## lead iron tin oxide (PbFe2SnO6) [R3], -1.6% axial strain in the [0001] direction
PBEsol results
volume: 12 Å³/atom

## FHK2 [P4/mmm], (110)-plane biaxial strain: +2%
PET-MAD-S 1.6 (machine-learned potential) results
volume: 21 Å³/atom

## CdI2-type hafnium diselenide, -0.5% axial strain in the [11-20] direction
r2SCAN+rVV10 results
volume: 25 Å³/atom

## indium gallium selenide (InGaSe2) [P-3m1]
LDA results
volume: 26 Å³/atom